Computed values

When one impact of a neutral 25 eV Ar atom on α-cristobalite SiO$_2$(101) with 2.4 –O–Si(CH₃)₃ and 2.4 OH per nm² (incident along the normal, on a line that passes 1.79 Å from H 0.4 Å above the top and 1.19 Å from H 0.1 Å below the top, slab at 0 K, at the moment of the greatest force on the projectile) is calculated with RPBE on r2SCAN geometries (remark: not checked against measurements; one trajectory, not a mean), the potential energy (relative to the slab at rest and the projectile far away) is 14.63 eV.
When one impact of a neutral 25 eV Xe atom on free monolayer of h-BN (incident along the normal, aimed at a point 0.1 Å from the highest B atom, on a line that passes 0.10 Å from B at the top and 1.38 Å from N at the top, slab at 0 K, at the moment of the greatest force on the projectile) is calculated with PBEsol on r2SCAN geometries (remark: not checked against measurements; one trajectory, not a mean), the potential energy (relative to the slab at rest and the projectile far away) is 7.63 eV.